Simulation summary

ZnSiN2 (P3m1)
functional: B3LYP
theoretical energy band gap: 2.49 eV

Sc₂MnFeO₆ (R3)
functional: revPBE
remark: not the ground state
DOS within ~0.2 eV of EF: 0.506 states/eV per atom
spin polarization near the Fermi level: -96.78 %
largest single-site spin moment (m_max): 3.652 μB

GaAl₂N₂P (P2₁), +2% uniaxial strain along [100]
functional: GGA-PBE
V/N: 13.8 Å³/atom

ZrNbN₂ (P4/mmm), -3.6% biaxial strain in the (110) plane
functional: r²SCAN
DOS within ~0.2 eV of EF: 0.392 states/eV per atom
average vF: 8.859 10⁵ m/s
strain energy Es: 70.40 meV per atom
average in-plane normal stress (+ tensile, − compressive): -30.75 GPa

Li₇TaSe₆ (R3)
functional: LAK
remark: doubtful: it includes the strain energy of another functional's geometry
ΔHf: -1.15 eV/atom

GeSb₂Se₄, two-dimensional structure
functional: DFT-LDA
remark: doubtful
ionization potential (IP): 5.68 eV

Cd2SSe (P-6m2)
functional: SevenNet-0 (machine-learned potential)
lowest zone-center optical phonon frequency (negative if imaginary): 49.39 1/cm

Mo₂S₃Se (P3m1), +3.6% uniaxial strain along [1-100], other dimensions held
functional: DFT-LDA
theoretical minimum direct energy gap: 1.132 eV

Zn₂SeTe (P4̄m2), -0.5% biaxial strain in the (100) plane
functional: PET-MAD-S 1.6 (machine-learned potential)
V/N: 25.4 Å³/atom

BiSbSe₃ (Immm)
functional: GGA-PBEsol
V/N: 26.0 Å³/atom

Hg6Se3TeS2 (P2)
functional: GGA-PBEsol
harmonic mean of the directional hole effective masses: 0.638 m_0

In2GaAlO6 (P-6m2)
functional: AM05
V/N: 11.3 Å³/atom